Calculated properties

RPBE on r2SCAN+rVV10 geometries run on ferroelectric orthorhombic (Pca2_1) Hf0.5Zr0.5O2(111) sandwiched between short-circuited Pt(111) electrodes, 6 cation planes thick, ordered alloy, fcc Pt strained to fit the film, abrupt single-domain model, polarization counted from cubic fluorite, with La in place of all the outermost cations and 1/2 O removed for each outermost cation at its top interface (remark: not checked against measurements; an electrode reconstructed) finished: difference between the polarities in the two interfaces' mean electron barrier (polarized up minus down) = -0.13 eV, energy difference between the polarities (polarized up minus down) = -0.18 J/m²